Computed values

We ran DFT (PBE) on Sn2SiGe7C10 (C2) and found that its hole eff. mass (directional harmonic avg.) is 0.360 mₑ.